First-principles data

Q: What does r²SCAN+rVV10 give for the band of the symmetric Si-O stretch of O bonded to two Si (mixed with the symmetric Si-C stretch of CH3 bonded to Si; motion of the slab's own bonds; one mode per cell) at the reacting site after the step O-H* + SiMe3(NMe2) → O-SiMe3* + HNMe2 on Si(100)-(2×1), with one OH and one H on each dimer, and every OH on the same side of the row (1.2 nm² cell) (remark: the product may have lower forms)?
A: The ω_harm is 555 cm⁻¹ and the harmonic wavenumber ν̃ of the deuterated analogue (D instead of H) is 518 cm⁻¹.

Task: estimate the DFT-PBEsol result for the band of the bend of CH bonded to two C and Hf (the 5th highest in wavenumber of 5 such; 2 modes per cell) at the reacting site after the step O-H* + Hf(MeCp)2Me(OMe) → O-Hf(MeCp)2(OMe)* + CH4 on SiO2(101) (α-cristobalite, 4.9 single silanols/nm²) (simulation cell of 1.6 nm²) (remark: such values missed their lab check in r2SCAN+rVV10; the product may have lower forms).
Answer: harmonic vibrational frequency (intensity-weighted average) 781 cm⁻¹